compound & symmetry & method & calculated energy band gap [eV] \\
\hline
rhombohedral CsYSTe & R3m, rhombohedral & LAK & 1.66 \\